{"compound": "mixed-valence perovskite CsAuCl3", "system": "gap: own, wavelength: 589, thickness: 30", "method": "r²SCAN", "calculated optical absorption edge minus bandgap [eV]": 0.03, "calculated Kane parameter E_p for the transition across the lowest direct bandgap [eV]": 2.83, "polarization anisotropy of the absorption onset [eV]": 0.81, "α(589 nm) [per μm]": 26.67, "theoretical maximum solar cell efficiency for a film 30 nm thick [%]": 16.6, "index of refraction n for 589 nm light": 1.31}